{"formula": "Cu2CdSiS4", "sg": "Pmn21", "case": "Bi substituting for Cd, 1 in 4", "xc": "r²SCAN", "total spin magnetic moment of the cell [μ_B]": 1, "highest spin magnetic moment among all atomic sites [μ_B]": 0.316}
{"formula": "Al1 B1 N2", "sg": "P-4m2, tetragonal", "case": "neutral N vacancy defect (next to 4 B), supercell size: 32 atoms", "xc": "HSE06", "remark": "doubtful", "total spin magnetic moment of the cell [μ_B]": 0.250, "highest spin magnetic moment among all atomic sites [μ_B]": 0.025}
{"formula": "Cu1 H2 O6 Se2", "sg": "P21/c, monoclinic", "case": "Cu-site Bi, 1 of 4 replaced", "xc": "rMS-RPBEl", "remark": "not the ground state", "total spin magnetic moment of the cell [μ_B]": 2, "highest spin magnetic moment among all atomic sites [μ_B]": 0.518}
{"formula": "L12 Fe3Pt", "sg": "Pm-3m", "case": "Si substituting for Fe, 1 in 24", "xc": "GGA-PBEsol", "remark": "doubtful", "total spin magnetic moment of the cell [μ_B]": 60}